| crystal | case | functional | remark | result |
|---|---|---|---|---|
| gaseous Co(CO)(NO)(SMe2) | name: carbonyl(dimethyl sulfide)(nitrosyl)cobalt | ωB97M-V//ωB97X-D3(BJ) | spin-contaminated | Co 3d AO contribution to the ionized MO (vertical ionization) 91 %; Co 4s AO contribution to the ionized MO (vertical ionization) 6 %; r_rms of the orbital vacated on vertical ionisation 0.9 angstrom |
| gaseous CoCp(OH2) | name: aqua(cyclopentadienyl)cobalt | ωB97M-V//ωB97X-D3(BJ) | - | Co 3d AO contribution to the ionized MO (vertical ionization) 92 %; C 2p AO contribution to the ionized MO (vertical ionization) 6 %; r_rms of the orbital vacated on vertical ionisation 1.0 angstrom |
| gaseous Co(CO)3(NO) | name: tricarbonyl(nitrosyl)cobalt | ωB97M-V//ωB97X-D3(BJ) | spin-contaminated | Co 3d AO contribution to the ionized MO (vertical ionization) 37 %; O 2p AO contribution to the ionized MO (vertical ionization) 27 %; N 2p AO contribution to the ionized MO (vertical ionization) 25 %; C 2p AO contribution to the ionized MO (vertical ionization) 7 %; r_rms of the orbital vacated on vertical ionisation 1.7 angstrom |
| gaseous Co(O)H2 | name: dihydridooxocobalt | ωB97M-V//ωB97X-D3(BJ) | a species has a lower, rearranged form | Co 3d AO contribution to the ionized MO (vertical ionization) 67 %; O 2p AO contribution to the ionized MO (vertical ionization) 28 %; r_rms of the orbital vacated on vertical ionisation 1.1 angstrom |
| gaseous CoF3 | name: cobalt trifluoride | ωB97M-V//ωB97X-D3(BJ) | - | Co 3d AO contribution to the ionized MO (vertical ionization) 85 %; Co 4s AO contribution to the ionized MO (vertical ionization) 8 %; F 2p AO contribution to the ionized MO (vertical ionization) 7 %; r_rms of the orbital vacated on vertical ionisation 0.8 angstrom |
| gaseous CoCl3 | name: cobalt trichloride | ωB97M-V//ωB97X-D3(BJ) | - | Co 3d AO contribution to the ionized MO (vertical ionization) 92 %; Co 4s AO contribution to the ionized MO (vertical ionization) 5 %; r_rms of the orbital vacated on vertical ionisation 0.8 angstrom |
| gaseous CoCp(C2H4) | name: (cyclopentadienyl)(ethylene)cobalt | ωB97M-V//ωB97X-D3(BJ) | - | Co 3d AO contribution to the ionized MO (vertical ionization) 96 %; r_rms of the orbital vacated on vertical ionisation 0.8 angstrom |
| gaseous CoCp(N2) | name: (cyclopentadienyl)(dinitrogen)cobalt | ωB97M-V//ωB97X-D3(BJ) | - | Co 3d AO contribution to the ionized MO (vertical ionization) 94 %; C 2p AO contribution to the ionized MO (vertical ionization) 4 %; r_rms of the orbital vacated on vertical ionisation 0.9 angstrom |
| gaseous Co(OH)2 | name: dihydroxocobalt | ωB97M-V//ωB97X-D3(BJ) | - | Co 3d AO contribution to the ionized MO (vertical ionization) 73 %; Co 4s AO contribution to the ionized MO (vertical ionization) 22 %; r_rms of the orbital vacated on vertical ionisation 1.0 angstrom |